Measurements on unstrained FeGe2 (I4/mcm) find an ordered moment of 1 μB (for Fe, 4.2 K, approximate). Calculations on FeGe2 (space group I4/mcm) (-2.4% uniaxial strain along [001], other dimensions held) with DFT-PBEsol yield a density of states within about 0.2 eV of the Fermi level of 0.452 states/eV per atom, a spin polarisation near the Fermi level of -26.78 %, a largest spin moment on one atom of 1.171 μB, an energy relative to the unstrained cell of 8.038 meV/atom and a uniaxial stress, positive in tension of -8.128 GPa.

With WC, we obtain for molybdenum iridium silicide (MoIr2Si2) (space group P-3m1) a density of states within about 0.2 eV of the Fermi level of 0.799 states/eV per atom.

With DFT-PBEsol, we obtain for calcium iridium copper nitride (Ca2IrCuN2) (space group Pmmm) a density of states within about 0.2 eV of the Fermi level of 0.339 states/eV per atom, a shear modulus (Hill average) of 57.06 GPa, a Young's modulus (Hill average) of 147.1 GPa, a Poisson's ratio (Hill average) of 0.289, a longitudinal speed of sound in a polycrystal of 5.452 km/s and a transverse speed of sound in a polycrystal of 2.971 km/s.

With WC, we obtain for YLaCu (space group Cmcm) a density of states within about 0.2 eV of the Fermi level of 1.285 states/eV per atom.

Calculations on AgSTe2 (space group Cm) with DFT-HSE06 yield a density of states within about 0.2 eV of the Fermi level of 0.269 states/eV per atom and a mean Fermi velocity of 5.444 10⁵ m/s.

With MVS, we obtain for TiAl3-type InPd3 a density of states within about 0.2 eV of the Fermi level of 0.353 states/eV per atom and a mean Fermi velocity of 7.459 10⁵ m/s.

Calculations on Ba2Ag2In intermetallic (space group Immm) with DFT (LDA) yield a density of states within about 0.2 eV of the Fermi level of 0.680 states/eV per atom.

Calculations on Nb3Rh intermetallic (space group Pm-3n) (-0.75% biaxial strain parallel to (001)) with DFT-PBEsol yield a density of states within about 0.2 eV of the Fermi level of 0.790 states/eV per atom, an energy relative to the unstrained cell of 2.632 meV/atom and a mean in-plane stress, positive in tension of -3.449 GPa.

With DFT-HSE06, we obtain for CSc3Si (space group Pm-3m) a density of states within about 0.2 eV of the Fermi level of 0.350 states/eV per atom.

Calculations on Na3VH6 (space group R-3) with revTPSS yield a density of states within about 0.2 eV of the Fermi level of 0.551 states/eV per atom, a spin polarisation near the Fermi level of 100 % and a largest spin moment on one atom of 1.753 μB.

With DFT-r2SCAN, we obtain for ruthenium aluminum germanide (Ru2Al2Ge) (space group P-3m1) (same cell size and shape as Co2Al2Ge) a density of states within about 0.2 eV of the Fermi level of 0.423 states/eV per atom.

With DFT-r2SCAN, we obtain for AuGeHf4N2 (space group P-6m2) a density of states within about 0.2 eV of the Fermi level of 0.336 states/eV per atom.

Calculations on Ti3Fe2Ga3 intermetallic (space group P-62m) with BEEF-vdW yield a density of states within about 0.2 eV of the Fermi level of 0.789 states/eV per atom.

With DFT (LDA), we obtain for lanthanum iridium germanide (LaIrGe3) (space group I4mm) a density of states within about 0.2 eV of the Fermi level of 0.303 states/eV per atom.

With DFT (LDA), we obtain for aluminum boride (Al2B) (space group P-3m1) a density of states within about 0.2 eV of the Fermi level of 0.265 states/eV per atom.

Calculations on Ti3Co2Ir3 intermetallic (space group P-62m) (uniaxial [0001] strain of -1.2%) with DFT-r2SCAN yield a density of states within about 0.2 eV of the Fermi level of 0.870 states/eV per atom, an energy relative to the unstrained cell of 1.999 meV/atom and a uniaxial stress, positive in tension of -3.454 GPa.

With DFT (LDA), we obtain for Ag2GaAl2 intermetallic (space group P-3m1) (same cell size and shape as Pd2GaAl2) a density of states within about 0.2 eV of the Fermi level of 0.282 states/eV per atom.

Calculations on D022 Al3V (-0.5% biaxial strain parallel to (110)) with DFT-HSE06 yield a density of states within about 0.2 eV of the Fermi level of 0.141 states/eV per atom, an energy relative to the unstrained cell of 0.784 meV/atom and a mean in-plane stress, positive in tension of -1.764 GPa.

With DFT-PBEsol, we obtain for HfV4 intermetallic (space group C2/m) a density of states within about 0.2 eV of the Fermi level of 1.531 states/eV per atom, a shear modulus (Hill average) of 21.19 GPa, a Young's modulus (Hill average) of 60.90 GPa, a Poisson's ratio (Hill average) of 0.437, a longitudinal speed of sound in a polycrystal of 4.664 km/s and a transverse speed of sound in a polycrystal of 1.562 km/s.

Calculations on Mg3Hf4Zr2 intermetallic (space group P-1) with r²SCAN+SOC yield a density of states within about 0.2 eV of the Fermi level of 0.516 states/eV per atom.

With DFT (LDA), we obtain for tin germanide (SnGe5) (space group P3m1) (at 6 GPa) a density of states within about 0.2 eV of the Fermi level of 0.044 states/eV per atom.

With DFT-r2SCAN, we obtain for IrRu3 (space group P63/mmc) a density of states within about 0.2 eV of the Fermi level of 0.841 states/eV per atom.

With HSE12, we obtain for Ba2CuAl2 intermetallic (space group R-3m) a density of states within about 0.2 eV of the Fermi level of 0.630 states/eV per atom, an elastic constant C11 of 63.65 GPa, an elastic constant C12 of 16.00 GPa, an elastic constant C13 of 1.17 GPa, an elastic constant C33 of 34.54 GPa and an elastic constant C44 of -4.99 GPa.

Calculations on MgZrAuZn (space group F-43m) (on the lattice of MgZrAuAg) with MS-PBEl yield a density of states within about 0.2 eV of the Fermi level of 0.406 states/eV per atom and a mean Fermi velocity of 5.819 10⁵ m/s.

Calculations on NbW (space group Cmmm) with DFT-PBEsol yield a density of states within about 0.2 eV of the Fermi level of 0.612 states/eV per atom, a mean Fermi velocity of 7.636 10⁵ m/s, a Drude plasma energy (mean over directions) of 8.177 eV and a resistivity times mean free path, ρλ (mean over directions) of 6.713 10⁻¹⁶ Ω m².

Calculations on FeRh2In (space group P4/mmm) (-4.5% uniaxial strain along [100], other dimensions held) with AM05 yield a density of states within about 0.2 eV of the Fermi level of 0.882 states/eV per atom, a mean Fermi velocity of 2.423 10⁵ m/s, a spin polarisation near the Fermi level of -67.33 % and a largest spin moment on one atom of 3.130 μB.

Calculations on thallium manganese fluoride (TlMnF6) (space group R-3) with AM05 yield a density of states within about 0.2 eV of the Fermi level of 0.315 states/eV per atom, a spin polarisation near the Fermi level of 81.37 % and a largest spin moment on one atom of 3.434 μB.

With optB86b-vdW, we obtain for α-NbPd3 a density of states within about 0.2 eV of the Fermi level of 0.488 states/eV per atom and a mean Fermi velocity of 4.487 10⁵ m/s.

With r²SCAN+D3(BJ), we obtain for Ag2Zn3Al (space group R-3m) a density of states within about 0.2 eV of the Fermi level of 0.260 states/eV per atom.

Calculations on ZrHf2CN2 (space group Imm2) with r²SCAN+rVV10 yield a density of states within about 0.2 eV of the Fermi level of 0.251 states/eV per atom.

Calculations on VWIrPt intermetallic (space group Pmmm) (same cell size and shape as VWIrNi) with DFT-PBEsol yield a density of states within about 0.2 eV of the Fermi level of 0.486 states/eV per atom, a mean Fermi velocity of 6.241 10⁵ m/s, a Drude plasma energy (mean over directions) of 6.747 eV and a resistivity times mean free path, ρλ (mean over directions) of 7.820 10⁻¹⁶ Ω m².

With WC, we obtain for Hf2GeN (space group P63/mmc) (+2.4% biaxial strain in the (0001) plane) a density of states within about 0.2 eV of the Fermi level of 0.425 states/eV per atom.